HSE06 predicts that Ag2MgGeO4 (C2/m) has a calculated energy band gap of 1.9 eV.

r2SCAN gives the (010) surface of Ba2GeSiN4 (Cmc21) (remark: on (010), with the saddle 0.07 eV below the gas) a r2SCAN H2(g) dissociative chemisorption barrier of 0 eV.